First-principles data

## OH-functionalized amorphous SiO2 (4.1 groups/nm²), reaction O-H* + O-SiMe(OMe)2* → (O)2SiMe(OMe)* + MeOH (later ligand exchange; following O-H* + SiMe(OMe)3 → O-SiMe(OMe)2* + MeOH; the grafted Si is bonded to one O of the surface), 1.45 nm² cell
transition-state theory on HSE06-D3(BJ)//r2SCAN+rVV10 with a ωB97M-V cluster correction results
remark: r2SCAN+rVV10 missed its lab check on barriers; one patch of a glass that a learned potential made
log10 of the rate constant of crossing the barrier in s⁻¹ (100 °C): -5.3
log10 of the rate constant of crossing the barrier in s⁻¹ (200 °C): -1.8
log10 of the rate constant of crossing the barrier in s⁻¹ (300 °C): 0.5
log10 of the rate constant of crossing the barrier in s⁻¹ (400 °C): 2.1